Calculated properties

When a surface Co atom (bonded to H and 9 Co, and to Si of the adsorbate; 0.1 Å above the adsorbate-free surface's top heavy atom; one of 6 alike) beside reacted trisilylamine (split into H8NSi3 (on Co) and H (on Co)) on pristine Co(0001) (at a coverage of 1.19/nm²) is calculated with PBEsol ΔSCF on r²SCAN+rVV10 geometries (remark: its lab check passed, but had no case like this; its calibration, in a metal, may not carry over; other products may be lower; about the mean of a spin-split line), the core-level Co 2p3/2 binding energy (from the Fermi level, calibrated to one measured line) is 778.38 eV.
When a surface Co atom (bonded to 7 Si, and to 2 C of the adsorbate; 0.4 Å below the adsorbate-free surface's top heavy atom) beside intact adsorbed CpH on adsorbate-free (111) surface of CoSi2 with Si/Co/Si as its top three atomic layers (at a coverage of 0.91/nm²) is calculated with PBEsol ΔSCF on r²SCAN+rVV10 geometries (remark: its lab check passed, but had no case like this; its calibration, in a metal, may not carry over), the core-level Co 2p3/2 binding energy (from the Fermi level, calibrated to one measured line) is 778.51 eV.